Calculated properties

* [Ag(C2H3N3)2]⁺ in aqueous solution, linear, singlet, ligand bound by 2 ring N, protonated at ring N ×2; ligand, in any protonation state: 1,2,4-triazole: B3LYP-D4/C-PCM with no outer waters N-H bond length of the most positive H 1.021 Å, zero-point energy 324.5 kJ/mol, coordination number of Ag 2